{"formula": "the aqueous reaction H2O + SiCl3(OH) → HCl + SiCl2(OH)2", "case": "undissociated molecules at 1 mol/L in pure water, no explicit solvent", "xc": "r2SCAN-D4/SMD//B3LYP-D4", "remark": "checked against only a few measurements", "Gibbs energy of reaction at 25 °C [kJ/mol]": -24.6}
{"formula": "aqueous reaction with reactants HF and Si(OH)(NH₂)₃ and products NH₃ and SiF(OH)(NH₂)₂", "case": "1 mol dm⁻³ in pure water, undissociated forms, no explicit solvent", "xc": "PBE0-D3(BJ)/SMD//B3LYP-D4", "remark": "checked against only a few measurements; the continuum hydrates HF too weakly", "Gibbs energy of reaction at 25 °C [kJ/mol]": -89.7}
{"formula": "aqueous reaction with reactants SiH(OH)(CH₃)(SiH₃) and HF and products SiF(OH)(CH₃)(SiH₃) and H₂", "case": "1 mol dm⁻³ in pure water, undissociated forms, no explicit solvent", "xc": "DLPNO-CCSD(T)/CBS//B3LYP-D4 plus ωB97M-V/SMD solvation", "remark": "checked against only a few measurements; the continuum hydrates HF too weakly", "Gibbs energy of reaction at 25 °C [kJ/mol]": -119.6}
{"formula": "aqueous reaction with reactants H₃PO₄ and Si₂H₆ and products P(O)(OH)₂(OSiH₃) and SiH₄", "case": "1 mol dm⁻³ in pure water, undissociated forms, no explicit solvent", "xc": "DLPNO-CCSD(T)/CBS//B3LYP-D4 plus ωB97M-V/SMD solvation", "remark": "checked against only a few measurements", "Gibbs energy of reaction at 25 °C [kJ/mol]": -78.6}
{"formula": "the aqueous reaction HF + H16OSi10 (SMILES O[SiH]1[SiH]2[SiH2][SiH]3[SiH2][SiH]([SiH2]2)[SiH2][SiH]1[SiH2]3) → H17FOSi10 (SMILES O[SiH](F)[SiH]1[SiH2][SiH]2[SiH2][SiH2][SiH2][SiH]([SiH2]2)[SiH2]1)", "case": "undissociated molecules at 1 mol/L in pure water, no explicit solvent", "xc": "ωB97M-V/C-PCM//B3LYP-D4", "remark": "checked against only a few measurements", "Gibbs energy of reaction at 25 °C [kJ/mol]": -92.9}
{"formula": "forward reaction of the aqueous equilibrium Si(CH₃)₃(NHSi(NH₂)₃) + H₂O ⇌ Si(CH₃)₃(NH₂) + Si(OH)(NH₂)₃", "case": "1 mol dm⁻³ in pure water, undissociated forms, no explicit solvent", "xc": "ωB97M-V/SMD//B3LYP-D4", "remark": "checked against only a few measurements", "Gibbs energy of reaction at 25 °C [kJ/mol]": -42.0, "electronic energy of reaction [kJ/mol]": -22.6}
{"formula": "aqueous reaction with reactants HCl and Ge(OH)₂(OGeH₃)₂ and products GeH₃(OH) and GeCl(OH)₂(OGeH₃)", "case": "1 mol dm⁻³ in pure water, undissociated forms, no explicit solvent", "xc": "PBE0-D3(BJ)/SMD//B3LYP-D4", "remark": "checked against only a few measurements", "Gibbs energy of reaction at 25 °C [kJ/mol]": -36.1}
{"formula": "aqueous reaction with reactants H₂O and GeH₂(OH)(GeH₃) and products H₂ and GeH(OH)₂(GeH₃)", "case": "1 mol dm⁻³ in pure water, undissociated forms, no explicit solvent", "xc": "ωB97M-V/SMD//B3LYP-D4", "remark": "checked against only a few measurements", "Gibbs energy of reaction at 25 °C [kJ/mol]": -20.8, "electronic energy of reaction [kJ/mol]": -8.4}
{"formula": "forward reaction of the aqueous equilibrium Si(CH₃)₃(OSi(OH)₃) + H₂O ⇌ Si(OH)(CH₃)₃ + Si(OH)₄", "case": "1 mol dm⁻³ in pure water, undissociated forms, no explicit solvent", "xc": "LC-ωPBE-D3(BJ)/SMD//B3LYP-D4", "remark": "checked against only a few measurements", "Gibbs energy of reaction at 25 °C [kJ/mol]": 8.5}
{"formula": "the aqueous reaction H2O + Ge(OH)3(OGeF(OH)2) → GeF(OH)3 + Ge(OH)4", "case": "undissociated molecules at 1 mol/L in pure water, no explicit solvent", "xc": "ωB97M-V/C-PCM//B3LYP-D4", "remark": "checked against only a few measurements", "Gibbs energy of reaction at 25 °C [kJ/mol]": -3.8}
{"formula": "reaction between H₃PO₄ and Ga(OH)₂(SbH₂)(H₂O) in aqueous solution giving P(O)(OH)₂(OGa(OH)₂(H₂O)) and SbH₃", "case": "1 mol dm⁻³ in pure water, undissociated forms, no explicit solvent", "xc": "LC-ωPBE-D3(BJ)/SMD//B3LYP-D4", "remark": "checked against only a few measurements", "Gibbs energy of reaction at 25 °C [kJ/mol]": -38.8}
{"formula": "aqueous reaction H3PO4 + H6N2O2Si2 (SMILES O[Si]1(O)N[SiH2]N1) → Si(OH)2(NHSiH2NH2)(OP(O)(OH)2)", "case": "1 mol dm⁻³ in pure water, undissociated forms, no explicit solvent", "xc": "ωB97M-V/SMD//B3LYP-D4", "remark": "checked against only a few measurements", "Gibbs energy of reaction at 25 °C [kJ/mol]": -121.4, "electronic energy of reaction [kJ/mol]": -185.5}
{"formula": "aqueous reaction H3PO4 + Zn(OH)(OSn(OH)3)(H2O)2 → Sn(OH)3(OP(O)(OH)2) + Zn(OH)2(H2O)2", "case": "1 mol dm⁻³ in pure water, undissociated forms, no explicit solvent", "xc": "r2SCAN-D4/SMD//B3LYP-D4", "remark": "checked against only a few measurements", "Gibbs energy of reaction at 25 °C [kJ/mol]": 0.1}
{"formula": "aqueous reaction with reactants H₂O and GaCl₂(AsH₂)(H₂O) and products AsH₃ and GaCl₂(OH)(H₂O)", "case": "1 mol dm⁻³ in pure water, undissociated forms, no explicit solvent", "xc": "ωB97M-V/C-PCM//B3LYP-D4", "remark": "checked against only a few measurements", "Gibbs energy of reaction at 25 °C [kJ/mol]": 1.1}
{"formula": "the aqueous reaction SiF3(N(SiH3)2) + H2SO4 → SiF3(OS(O)2(OH)) + SiH3(NHSiH3)", "case": "undissociated molecules at 1 mol/L in pure water, no explicit solvent", "xc": "ωB97M-V/SMD//B3LYP-D4", "remark": "checked against only a few measurements", "Gibbs energy of reaction at 25 °C [kJ/mol]": 11.4, "electronic energy of reaction [kJ/mol]": 14.8}
{"formula": "aqueous reaction with reactants Si(OH)₃(OCH₃) and HF and products CH₃OH and SiF(OH)₃", "case": "1 mol dm⁻³ in pure water, undissociated forms, no explicit solvent", "xc": "ωB97M-V/C-PCM//B3LYP-D4", "remark": "checked against only a few measurements", "Gibbs energy of reaction at 25 °C [kJ/mol]": -41.1}
{"formula": "aqueous reaction with reactants H₂O₂ and GeH₃(GeH₃) and products H₂O and GeH₃(OGeH₃)", "case": "1 mol dm⁻³ in pure water, undissociated forms, no explicit solvent", "xc": "r2SCAN-D4/SMD//B3LYP-D4", "remark": "checked against only a few measurements", "Gibbs energy of reaction at 25 °C [kJ/mol]": -339.3}
{"formula": "aqueous reaction HOOCCOOH + Sn(OH)3(OSn(OH)3) → Sn(OH)3(OC(O)(C(O)(OH))) + Sn(OH)4", "case": "1 mol dm⁻³ in pure water, undissociated forms, no explicit solvent", "xc": "LC-ωPBE-D3(BJ)/SMD//B3LYP-D4", "remark": "checked against only a few measurements", "Gibbs energy of reaction at 25 °C [kJ/mol]": -13.2}
{"formula": "the aqueous reaction HF + H10OSi5 (SMILES O[SiH]1[SiH2][SiH2][SiH2][SiH2]1) → SiHF(OH)(SiH2SiH2SiH2SiH3)", "case": "undissociated molecules at 1 mol/L in pure water, no explicit solvent", "xc": "DLPNO-CCSD(T)/CBS//B3LYP-D4 plus ωB97M-V/SMD solvation", "remark": "checked against only a few measurements; the continuum hydrates HF too weakly", "Gibbs energy of reaction at 25 °C [kJ/mol]": -115.8}
{"formula": "the aqueous reaction HCl + Si(OH)3(OSiF(OH)2) → SiFCl(OH)2 + Si(OH)4", "case": "undissociated molecules at 1 mol/L in pure water, no explicit solvent", "xc": "DLPNO-CCSD(T)/CBS//B3LYP-D4 plus ωB97M-V/SMD solvation", "remark": "checked against only a few measurements", "Gibbs energy of reaction at 25 °C [kJ/mol]": 21.2}
{"formula": "aqueous reaction with reactants HF and GeF(OH)₂(SiH₃) and products GeF₂(OH)₂ and SiH₄", "case": "1 mol dm⁻³ in pure water, undissociated forms, no explicit solvent", "xc": "ωB97M-V/C-PCM//B3LYP-D4", "remark": "checked against only a few measurements", "Gibbs energy of reaction at 25 °C [kJ/mol]": -35.2}
{"formula": "aqueous reaction HF + H14Si9 (SMILES [SiH2]1[SiH]2[SiH2][SiH]3[SiH2][SiH]1[SiH2][SiH]3[SiH2]2) → H13FSi9 (SMILES F[Si]12[SiH2][SiH]3[SiH2][SiH]([SiH2][SiH]1[SiH2]3)[SiH2]2) + H2", "case": "1 mol dm⁻³ in pure water, undissociated forms, no explicit solvent", "xc": "PBE0-D3(BJ)/SMD//B3LYP-D4", "remark": "checked against only a few measurements; the continuum hydrates HF too weakly", "Gibbs energy of reaction at 25 °C [kJ/mol]": -58.8}
{"formula": "aqueous reaction with reactants CH₃C(O)OOH and SiH₂(OH)(AsH₂) and products CH₃COOH and SiH₂(OH)(OAsH₂)", "case": "1 mol dm⁻³ in pure water, undissociated forms, no explicit solvent", "xc": "LC-ωPBE-D3(BJ)/SMD//B3LYP-D4", "remark": "checked against only a few measurements", "Gibbs energy of reaction at 25 °C [kJ/mol]": -383.8}
{"formula": "reaction between H₃PO₄ and GeCl(OH)₂(OGeH₃) in aqueous solution giving P(O)(OH)₂(OGeCl(OH)₂) and GeH₃(OH)", "case": "1 mol dm⁻³ in pure water, undissociated forms, no explicit solvent", "xc": "DLPNO-CCSD(T)/CBS//B3LYP-D4 plus ωB97M-V/SMD solvation", "remark": "checked against only a few measurements", "Gibbs energy of reaction at 25 °C [kJ/mol]": 10.8}